Simulation summary

crystal  symmetry  method  result  observed
ScVIr5P2  P4/mmm  PBEsol  formation energy -0.7 eV per atom  -
LiBaIrH6  F-43m  HSE06  computed least direct gap 4.01 eV  -
orthorhombic F7HfRbSr  Cmcm  r2SCAN  volume 18 Å³ per atom  -
orthorhombic RbSb  P212121  r²SCAN+rVV10  density 4.11 g/cm³; energy above competing phases -41 meV/atom; cohesive energy 2.38 eV/atom  density = 4.08 g/cm³ (X-ray)
NaPd3Tl5  P6/mmm  r2SCAN  formation energy -0.2 eV per atom  -
monoclinic lutetium oxyfluoride  -  r2SCAN  formation energy -4.1 eV per atom  -
orthorhombic CuLuSe2  Pnma  r²SCAN+D4  holes' least distance to the next band, among the states near their edge 0.00 eV; hole mass in the lightest direction 0.50 mₑ; hole mass in the heaviest direction 0.99 mₑ; holes' distance to the next band at their edge 0.08 eV; limited density-of-states mass of the electrons 1.33 mₑ  -
tetragonal LuO4Pa  I41/amd  PBEsol  density 10.55 g/cm³  -